- Al₅MgO₈ [F4̄3m]: r²SCAN magnetic moment per atom 0.0 μB/atom
- Hg₃Tl₂Te₄ [C2/c]: r2SCAN+rVV10 bulk elastic modulus 25 GPa
- 3R-InSe: r2SCAN+rVV10 bulk elastic modulus 28 GPa [measured: bulk modulus 24 GPa (γ, single crystal, single-crystal XRD)]
- AgCrF4 [P21/c]: r²SCAN theoretical density 5.09 g/cm³, energy above the convex hull of competing phases 13 meV per atom, cohesive energy of the solid 4.11 eV atom⁻¹
- HgAgY₂ [Fm3̄m]: r²SCAN V/N 25 Å³ per atom
- GaP: strained cells' levels (r2SCAN, without spin-orbit coupling) deformation potential constant E1 for electrons 3.7 eV
- Bi₅HgNa₆ (100) [Cmmm]: r²SCAN γ_surf 0.3 J/m2
- Pb3SnO8 [Immm]: r²SCAN theoretical density 8.86 g/cm³, energy above the convex hull of competing phases 11 meV per atom, cohesive energy of the solid 4.05 eV atom⁻¹, electronic density of states at the Fermi level N(EF) 0.02 per eV per atom
- Sn₂CuZr [P4/nmm]: r²SCAN heat of formation -0.3 eV atom⁻¹
- InCdAsS [R3m]: HSE06 with spin-orbit coupling where it matters, at 300 K hole density-of-states effective mass (HSE06) 0.36 m_0
- In₅MgS₈ [R3̄m]: r²SCAN RMS Fermi velocity vF,rms 6.27 10⁵ m/s, plasma frequency for light polarized along a 2.75 eV, unscreened plasma frequency along b 2.75 eV, plasma frequency ωp along c 3.14 eV
- behierite (TaBO₄), (101) face: r²SCAN γ_surf 1.0 J/m2